compound; symmetry; functional; result
BaHF; Pnma; r²SCAN; magnetic moment per atom 0.00 μB per atom
NaMgIrH6; F-43m; r²SCAN; volume 8.8 Å^3/atom
GaAl₂RhO₆; R3̄; DD-r2SCANH with spin-orbit coupling; difference between the lowest direct and fundamental band gaps (E_dir − Eg) in DD-r2SCANH 0.04 eV
SrBe₃O₄; P6̄2c; r²SCAN; electronic contribution to the dielectric constant from r2SCAN 2.98
Zn(tetrazine)[Pt(CN)4] at −0.4% strain; -; r2SCAN-D4; "BE of SO₂ 62.2 kJ/mol; BE of N₂O 33.3 kJ/mol; calculated density 1.93 g/cc; limiting pore aperture 4.0 angstrom"
TbNi₂P₂; I4/mmm; r²SCAN; E_form -1.10 eV atom⁻¹
Ta₂CSe₂; P3̄m1; r2SCAN+rVV10; volume 17.3 Å^3/atom
SrBe₂H₆; I4/mmm; HSE06; theoretical energy band gap 3.67 eV